DFT results

ZrNb3Mn8 (P-4m2), (001) surface
functional: r2SCAN meta-GGA
surface energy γ: 2.3 J/m^2